Computed values

When Ca7MgCd2O10 (space group Cm) is calculated with hybrid DFT (HSE06), the calculated energy gap is 3.99 eV.